At the HSE12 level, PtPdV6 (space group P-4m2) (2 + 2 superlattice) shows a volume of 13 Å³ per atom.